PBE gives Sr2TiRuO6 (P4/mmm) (-1.5% biaxial strain in the (001) plane) an ε$_{⊥}$ (normal to the (001) plane) of 1.071 %.
revPBE gives SbVO$_{4}$ (#65) a near-Fermi-level density of states (DOS, window half-width ≈ 0.2 eV) of 0.452 states/eV per atom, a spin polarization ratio near the Fermi energy of 82.15 % and a highest spin magnetic moment among all atomic sites of 1.682 Bohr magnetons.
LDA (VWN) gives Ti2MnFe (P4/mmm) (+0.75% biaxial strain in the (001) plane) a magnetic moment of 0.1 μ_B/atom.
r2SCAN gives cubic Rb2SiF6 (Fm-3m) (-0.5% uniaxial strain along [001]) (remark: doubtful) a directionally averaged hole effective mass (harmonic mean) of 9.037 m_e.
r2SCAN0 predicts that Sc7YN8 (C2/m) has a calculated band-gap energy of 1.9 eV.
LDA predicts that LiNbCl6 (R-3) (-0.8% uniaxial strain along [0001]) has an electron band mass of 1.36 m_e.
PET-OMat-S (machine-learned potential) predicts that YSc4N5 (I4/m) has a bulk modulus K of 183 GPa.
PET-OMat-S (machine-learned potential) predicts that ordered AlTe$_{0.25}$Se$_{0.5}$S$_{0.25}$ (#8) has an E$_{form}$ of -0.4 eV atom⁻¹.
vdW-DF-cx predicts that ordered Ba$_{0.5}$Sr$_{0.5}$TiO$_{3}$ (#25) (+2.25% uniaxial strain along [100]) has an electron band mass of 0.58 m_e.
PBE+D3(BJ) gives GaSe (P-6m2) a lowest ω$_{opt}$(Γ) (< 0 if imaginary) of 20.43 cm⁻¹.
rigid-ion Morse (force field) predicts that Ba2SrTi3O9 (Pmm2) (remark: doubtful) has a V/N of 13 Å^3/atom.
PBEsol gives NiAs-type titanium arsenide (+0.8% biaxial strain in the (0001) plane) (remark: without LO-TO splitting) a maximum zone-center phonon frequency (no LO-TO splitting) of 278 cm⁻¹.
HSE06 gives zinc-blende InSb (F-43m) (+1.2% uniaxial strain along [111]) a calculated band-gap energy of 0.0 eV. Experimentally, unstrained InSb (cubic, F-43m) has a band gap of 0.18 eV (300 K).
PBEsol predicts that Cr2Te3 (R-3) has a near-Fermi-level density of states (DOS, window half-width ≈ 0.2 eV) of 0.342 states/eV per atom, a spin polarization ratio near the Fermi energy of 70.71 % and a highest spin magnetic moment among all atomic sites of 2.981 Bohr magnetons. Measurements on Cr2Te3 (P-31c) find an ordered moment of 2.1 μB (for Cr, neutron diffraction).
PET-OMat-S (machine-learned potential) predicts that Pt$_{2}$AuAg (#10) (+0.75% biaxial strain in the (001) plane) has a V/N of 17 Å^3/atom.
PBE predicts that C54-titanium disilicide (-1.2% uniaxial strain along [100]) has a near-Fermi-level density of states (DOS, window half-width ≈ 0.2 eV) of 0.357 states/eV per atom.
LDA gives B$_{6}$P$_{5}$N (#8) (+4.5% shear strain between [100] and [010]) an electron band mass of 0.36 m_e.
PBE predicts that PtSeTe (#156) (at 1 GPa) has a near-Fermi-level density of states (DOS, window half-width ≈ 0.2 eV) of 0.334 states/eV per atom and an average v$_{F}$ of 5.266 10⁵ m/s.
PBEsol gives ordered In$_{0.5}$Al$_{0.5}$P$_{0.5}$As$_{0.5}$ (#160) a mass per unit volume of 4.271 g/cm3, an average distance from each atom to its closest neighbor of 2.472 angstrom, a unit cell dimension a of 4.074 angstrom, a c-axis length of 20.10 angstrom and an average distance from the Al site to its 4 nearest neighbors of 2.447 angstrom.
LDA gives CaSn$_{3}$Se$_{2}$S$_{2}$ (#123) (-1% biaxial strain in the (001) plane) a strain energy of 2.565 meV atom⁻¹ and an average in-plane stress (tensile positive) of -1.745 GPa.
PBE gives Sr$_{3}$CoFe$_{2}$O$_{6}$ (#123) an E$_{form}$ of -1.9 eV atom⁻¹.
PET-OMat-S (machine-learned potential) gives VSe (vanadium monoselenide) (#194) an energy difference ΔE vs. the rock salt (B1) structure of -217.2 meV atom⁻¹.
SevenNet-l3i5 (machine-learned potential) predicts that GeTiO3 (Pm-3m) has a modulus of rigidity (Hill average) of 83.64 GPa, a Young's modulus (Voigt–Reuss–Hill average) of 220.2 GPa, a C$_{11}$ of 354.5 GPa, a C$_{12}$ of 123.0 GPa, a C$_{44}$ of 67.14 GPa and a ν (Hill average) of 0.317.
LDA gives Ag$_{2}$Cu$_{7}$Sn$_{2}$Sb (#156) a near-Fermi-level density of states (DOS, window half-width ≈ 0.4 eV) of 0.246 states/eV per atom.